CH3N3O2Se (space group P-1) by r²SCAN+D3(BJ) (remark: without LO-TO splitting) → highest zone-center phonon 3182 cm⁻¹
rhombohedral Ba3ZnSe4 (space group R-3c, #167) by MS-B86bl → theoretical band gap 2.2 eV